Computed values

Sn₄Ag₄Ba₃ [Immm, No. 71] by r2SCAN => tin 5p occupation number per atom 3.5, barycentre of the filled part of the Sn 5p band referenced to the Fermi energy -1.82 eV
CeTl₃Cl₇ [Cm, No. 8] by r2SCAN+rVV10 => principal component of the electric field gradient at the cerium site 2.45 ×10²¹ V/m², η of the EFG at Ce 0.85